1. 4H-SiC (P63mc, no. 186), substitutional iron impurity at the silicon site (Fe_Si), 4H polytype, charge -2, spin 2, on the hexagonal site of Si, about Cs symmetry, nucleus: C with 3 Si at 1.82 Å and 1 Fe at 2.04 Å, 2.04 Å from the atom with the most spin, mean of 2 alike: HSE06 (remark: sensitive to the k-mesh) smallest-magnitude principal component of the carbon-13 HFC tensor -0.56 MHz, intermediate-magnitude principal value of the ¹³C hyperfine tensor -4.80 MHz, largest-magnitude principal value of the ¹³C hyperfine tensor -5.12 MHz, core contribution to A_iso(¹³C) -0.51 MHz
2. diamond (C), substitutional oxygen impurity (O_C), charge +1, spin 1/2, about C3v symmetry, nucleus: C with 4 C at 1.53 to 1.54 Å, 3.71 Å from the atom with the most spin, mean of 3 alike: HSE06 smallest-magnitude principal component of the carbon-13 HFC tensor 9.46 MHz, intermediate-magnitude principal value of the ¹³C hyperfine tensor 9.62 MHz, largest-magnitude principal value of the ¹³C hyperfine tensor 13.8 MHz, core contribution to A_iso(¹³C) -0.92 MHz